formula  space group  functional  remark  enthalpy of mixing ΔH_mix from the Cmcm end members BaCa2Al and BaCa2Pb [meV/atom]
Ba4Ca8AlPb3  Cm  r²SCAN+rVV10  doubtful: it includes the strain energy of another functional's geometry  0.247